Computed values

crystal & functional & remark & E$_{diss}$ at 0 K [eV] \\
\hline
gas-phase dissociation LaMeCl2⁺ → LaCl2 + CH3⁺ & ωB97M-V//ωB97X-D3(BJ) & not checked against measurements & 4.45 \\
gas-phase dissociation GaMe2(AsH3)⁺ → GaMe(AsH3) + CH3⁺ & ωB97M-V//ωB97X-D3(BJ) & not checked against measurements & 5.95 \\